Relaxed structures from a DFT study of Al on Zn's site next to Cu on Zn's site in ZnO (P63mc)

They can include metastable forms, forms that only their symmetry keeps from distorting, and reference structures, such as a clean host or a free molecule. Many lattices were held, and may come from another functional. Learned potentials proposed many of the starting structures, and made any amorphous part.

A supercell with the defect (1 Al, 1 Cu, 36 O and 34 Zn atoms, charge +1, net moment 1 μB), relaxed in r2SCAN:
72
Lattice="1.6177 -8.4059 -5.2115 -1.6177 8.4059 -5.2115 9.7063 0 -5.2115" pbc="T T T"
O 8.059 -0.906 -13.641
Zn 9.692 -1.85 -13.034
Zn 8.09 0.953 -13.027
O 6.464 3.732 -11.259
O 8.105 -4.651 -11.081
O 4.867 0.942 -11.059
O 8.077 0.934 -11.059
O 6.452 -1.881 -11.038
O 9.691 -1.878 -11.048
O 8.026 6.577 -11.026
Cu 8.259 4.768 -10.451
Zn 6.479 -3.743 -10.446
Zn 9.714 -3.733 -10.428
Zn 1.605 -0.927 -10.414
Zn 4.833 -0.926 -10.428
Zn 8.07 -0.932 -10.433
Zn 3.239 1.864 -10.421
Zn 6.48 1.902 -10.442
Zn 4.889 4.663 -10.443
O 8.077 -0.935 -8.451
O -0.01 1.875 -8.457
O 6.476 1.893 -8.474
O 4.869 4.67 -8.472
O 8.129 4.697 -8.517
O 8.089 -6.361 -8.412
O 6.622 -3.821 -8.411
O 9.564 -3.816 -8.386
O 3.275 -3.738 -8.443
O 1.611 -0.931 -8.441
O 4.861 -0.947 -8.447
O 3.24 1.867 -8.443
O 1.593 4.665 -8.432
Zn 6.506 3.761 -7.855
Zn 6.471 -7.461 -7.816
Zn 1.64 -4.664 -7.823
Zn 4.866 -4.688 -7.81
Al 8.088 -4.668 -7.82
Zn 3.229 -1.864 -7.813
Zn 6.468 -1.87 -7.823
Zn 9.673 -1.861 -7.801
Zn 1.616 0.939 -7.818
Zn 4.866 0.936 -7.827
Zn 8.078 0.94 -7.816
Zn -0.002 3.718 -7.803
Zn 3.243 3.737 -7.828
Zn 1.622 6.544 -7.817
Zn 4.839 6.53 -7.808
O 6.458 -1.879 -5.854
O 3.24 -7.474 -5.844
O 1.617 -4.657 -5.836
O 4.872 -4.671 -5.841
O 3.233 -1.875 -5.834
O 1.62 0.914 -5.838
O 4.868 0.938 -5.838
O 8.071 0.954 -5.831
O 0.012 3.674 -5.816
O 3.247 3.736 -5.839
O 1.597 6.531 -5.838
Zn 1.624 -6.537 -5.229
Zn 3.253 -3.74 -5.209
Zn 1.613 -0.95 -5.211
Zn 4.845 -0.936 -5.219
Zn 8.03 -0.906 -5.193
Zn 0 1.815 -5.183
Zn 3.232 1.86 -5.227
Zn 6.463 1.895 -5.237
Zn 1.627 4.665 -5.209
O 1.588 -0.97 -3.224
O 4.858 -0.911 -3.235
O 0.002 1.864 -3.212
O 3.242 1.864 -3.245
Zn 1.624 0.916 -2.61

A supercell with the defect (1 Al, 1 Cu, 36 O and 34 Zn atoms, charge +1, net moment 1 μB), relaxed in HSE06:
72
Lattice="1.6177 -8.4059 -5.2115 -1.6177 8.4059 -5.2115 9.7063 0 -5.2115" pbc="T T T"
O 8.066 -0.904 -13.641
Zn 9.699 -1.847 -13.033
Zn 8.092 0.954 -13.026
O 6.459 3.73 -11.261
O 8.103 -4.653 -11.074
O 4.859 0.941 -11.058
O 8.077 0.937 -11.058
O 6.46 -1.879 -11.038
O 9.697 -1.879 -11.046
O 8.039 6.559 -11.024
Zn 6.479 -3.741 -10.447
Zn 9.711 -3.733 -10.426
Zn 1.608 -0.929 -10.418
Zn 4.839 -0.93 -10.429
Zn 8.078 -0.931 -10.433
Zn 3.233 1.864 -10.42
Zn 6.473 1.889 -10.445
Zn 4.874 4.667 -10.446
Cu 8.201 4.735 -10.432
O -0.01 1.875 -8.456
O 6.474 1.893 -8.475
O 4.872 4.67 -8.474
O 8.126 4.696 -8.515
O 8.086 -6.361 -8.407
O 6.622 -3.821 -8.407
O 9.562 -3.818 -8.381
O 3.276 -3.737 -8.444
O 1.617 -0.932 -8.442
O 4.867 -0.947 -8.447
O 8.083 -0.935 -8.449
O 3.238 1.868 -8.442
O 1.594 4.666 -8.433
Zn 6.465 -7.461 -7.816
Zn 1.643 -4.665 -7.824
Zn 4.865 -4.69 -7.812
Al 8.085 -4.669 -7.823
Zn 3.235 -1.864 -7.815
Zn 6.476 -1.867 -7.822
Zn 9.68 -1.86 -7.797
Zn 1.616 0.937 -7.82
Zn 4.864 0.936 -7.828
Zn 8.079 0.941 -7.819
Zn 0.001 3.717 -7.8
Zn 3.243 3.739 -7.829
Zn 6.502 3.757 -7.847
Zn 1.624 6.544 -7.818
Zn 4.846 6.532 -7.812
O 6.465 -1.876 -5.852
O 3.235 -7.474 -5.844
O 1.613 -4.656 -5.835
O 4.867 -4.671 -5.842
O 3.238 -1.872 -5.835
O 1.617 0.919 -5.839
O 4.867 0.94 -5.837
O 8.07 0.952 -5.831
O 0 3.691 -5.814
O 3.249 3.739 -5.839
O 1.603 6.533 -5.839
Zn 1.621 -6.535 -5.229
Zn 3.248 -3.737 -5.211
Zn 1.618 -0.946 -5.213
Zn 4.85 -0.935 -5.22
Zn 8.047 -0.91 -5.196
Zn 0.001 1.828 -5.189
Zn 3.231 1.861 -5.229
Zn 6.464 1.892 -5.237
Zn 1.625 4.665 -5.214
O 1.593 -0.968 -3.225
O 4.862 -0.911 -3.233
O 0.001 1.865 -3.215
O 3.239 1.864 -3.246
Zn 1.621 0.918 -2.611

A supercell with the defect (1 Al, 1 Cu, 36 O and 34 Zn atoms, charge +1, net moment 1 μB), relaxed in PBEsol:
72
Lattice="1.6177 -8.4059 -5.2115 -1.6177 8.4059 -5.2115 9.7063 0 -5.2115" pbc="T T T"
O 8.062 -0.908 -13.642
Zn 9.695 -1.854 -13.034
Zn 8.092 0.95 -13.025
O 6.464 3.732 -11.252
O 8.102 -4.65 -11.084
O 4.865 0.942 -11.058
O 8.077 0.933 -11.058
O 6.452 -1.878 -11.041
O 9.692 -1.877 -11.049
O 8.025 6.585 -11.027
Zn 6.476 -3.741 -10.45
Cu 8.269 4.776 -10.465
Zn 9.713 -3.733 -10.433
Zn 1.604 -0.93 -10.41
Zn 4.834 -0.926 -10.427
Zn 8.07 -0.933 -10.433
Zn 3.239 1.864 -10.419
Zn 6.48 1.904 -10.444
Zn 4.89 4.664 -10.444
O 8.077 -0.936 -8.452
O -0.009 1.874 -8.455
O 6.476 1.891 -8.475
O 4.869 4.669 -8.473
O 8.13 4.696 -8.517
O 8.088 -6.373 -8.418
O 6.611 -3.816 -8.417
O 9.574 -3.812 -8.395
O 3.274 -3.738 -8.441
O 1.612 -0.931 -8.439
O 4.859 -0.947 -8.447
O 3.239 1.867 -8.442
O 1.592 4.665 -8.43
Zn 6.509 3.76 -7.86
Zn 6.469 -7.462 -7.814
Zn 1.638 -4.664 -7.824
Zn 4.865 -4.688 -7.808
Al 8.087 -4.669 -7.823
Zn 3.23 -1.865 -7.81
Zn 6.467 -1.869 -7.822
Zn 9.675 -1.862 -7.799
Zn 1.617 0.938 -7.816
Zn 4.866 0.936 -7.828
Zn 8.079 0.939 -7.817
Zn -0.003 3.718 -7.799
Zn 3.243 3.738 -7.827
Zn 1.621 6.544 -7.814
Zn 4.84 6.529 -7.811
O 6.457 -1.877 -5.853
O 3.24 -7.475 -5.84
O 1.617 -4.658 -5.837
O 4.872 -4.671 -5.838
O 3.233 -1.876 -5.832
O 1.622 0.913 -5.837
O 4.865 0.938 -5.84
O 8.071 0.956 -5.833
O 0.014 3.668 -5.812
O 3.243 3.737 -5.839
O 1.598 6.532 -5.837
Zn 1.623 -6.537 -5.226
Zn 3.252 -3.741 -5.206
Zn 1.613 -0.951 -5.209
Zn 4.844 -0.935 -5.218
Zn 8.029 -0.903 -5.193
Zn 0.002 1.811 -5.182
Zn 3.231 1.86 -5.226
Zn 6.461 1.895 -5.241
Zn 1.623 4.666 -5.206
O 1.589 -0.968 -3.222
O 4.856 -0.913 -3.234
O 0.003 1.863 -3.212
O 3.24 1.864 -3.245
Zn 1.624 0.918 -2.605

A supercell with the defect (1 Al, 1 Cu, 36 O and 34 Zn atoms, charge +1, net moment 1 μB), relaxed in RPBE:
72
Lattice="1.6177 -8.4059 -5.2115 -1.6177 8.4059 -5.2115 9.7063 0 -5.2115" pbc="T T T"
O 8.053 -0.905 -13.637
Zn 9.687 -1.852 -13.035
Zn 8.088 0.957 -13.028
O 6.483 3.742 -11.26
O 8.105 -4.645 -11.08
O 4.872 0.947 -11.058
O 8.073 0.934 -11.059
O 6.443 -1.88 -11.035
O 9.686 -1.878 -11.049
O 8.011 6.588 -11.026
Cu 8.256 4.767 -10.475
Zn 6.475 -3.743 -10.443
Zn 9.721 -3.732 -10.425
Zn 1.594 -0.934 -10.413
Zn 4.825 -0.922 -10.429
Zn 8.064 -0.932 -10.435
Zn 3.241 1.862 -10.418
Zn 6.483 1.914 -10.441
Zn 4.902 4.661 -10.442
O 8.073 -0.936 -8.453
O -0.01 1.876 -8.46
O 6.477 1.896 -8.473
O 4.874 4.667 -8.472
O 8.134 4.698 -8.52
O 8.09 -6.358 -8.413
O 6.624 -3.822 -8.411
O 9.57 -3.815 -8.39
O 3.282 -3.737 -8.442
O 1.607 -0.931 -8.439
O 4.857 -0.946 -8.448
O 3.24 1.866 -8.44
O 1.594 4.666 -8.43
Zn 6.517 3.764 -7.854
Zn 6.478 -7.457 -7.818
Zn 1.642 -4.661 -7.825
Zn 4.873 -4.687 -7.81
Al 8.093 -4.665 -7.823
Zn 3.225 -1.863 -7.812
Zn 6.464 -1.875 -7.828
Zn 9.671 -1.864 -7.799
Zn 1.614 0.94 -7.819
Zn 4.869 0.936 -7.828
Zn 8.077 0.936 -7.814
Zn -0.003 3.721 -7.799
Zn 3.246 3.739 -7.828
Zn 1.623 6.546 -7.817
Zn 4.836 6.524 -7.805
O 6.451 -1.883 -5.857
O 3.243 -7.477 -5.842
O 1.622 -4.656 -5.837
O 4.882 -4.672 -5.838
O 3.231 -1.878 -5.833
O 1.622 0.909 -5.839
O 4.868 0.938 -5.838
O 8.068 0.959 -5.829
O 0.014 3.657 -5.813
O 3.243 3.737 -5.838
O 1.59 6.531 -5.838
Zn 1.626 -6.537 -5.233
Zn 3.261 -3.745 -5.207
Zn 1.61 -0.955 -5.211
Zn 4.842 -0.937 -5.22
Zn 8.014 -0.899 -5.189
Zn 0.001 1.8 -5.175
Zn 3.23 1.859 -5.23
Zn 6.46 1.9 -5.236
Zn 1.619 4.663 -5.209
O 1.586 -0.973 -3.223
O 4.858 -0.909 -3.235
O 0.004 1.862 -3.204
O 3.244 1.863 -3.247
Zn 1.63 0.914 -2.609
